Computed values

HSE06 hybrid DFT predicts that Sc$_{5}$Rh$_{4}$Sn intermetallic [P4/mmm] has a DOS within ~0.2 eV of E$_{F}$ of 0.225 states/eV per atom. r²SCAN+rVV10 gives the (101) face of Al$_{8}$Si (aluminum silicide) [I4/mmm] (10.8 Å slab) (remark: doubtful) a DOS within ~0.2 eV of E$_{F}$ of 0.367 states/eV per atom. HSE06 hybrid DFT gives the (100) surface of Zr4Mn [I4/m] (11.7 Å film) a DOS within ~0.2 eV of E$_{F}$ of 0.576 states/eV per atom. MS-B86bl predicts that tetragonal U$_{3}$Si(101) (9.7 Å slab) has a DOS within ~0.2 eV of E$_{F}$ of 2.565 states/eV per atom.